When ordered Mg₀.₅Hg₀.₅Te in I4̄2d (temperature: 300, mass of: Hg, mass: 63.5) is calculated with Boltzmann equation in r²SCAN+rVV10, with Hg's mass set to 63.5, the Tr(κph)/3 at T = 300 K from the phonon Boltzmann equation at the r2SCAN level, with one atomic species assigned a different mass is 1.39 W/m-K, the maximum directional κL at 300 K from the r2SCAN phonon Boltzmann transport equation with one element's mass modified is 1.39 W/m-K, the lattice thermal conductivity along the least conductive direction at 300 K (BTE, r2SCAN, one element's atomic mass modified) is 1.39 W/m-K, the ratio of maximum to minimum directional lattice thermal conductivity at 300 K from the Boltzmann transport equation with r2SCAN and an altered atomic mass for one element is 1.00, the mean phonon thermal conductivity of the isotopically pure crystal at 300 K from the Boltzmann transport equation in r2SCAN, with the mass of one element altered is 1.40 W/m-K and the r²SCAN BTE mode-averaged phonon linewidth normalized by frequency at 300 K with mass substitution on one element is 2.92 %.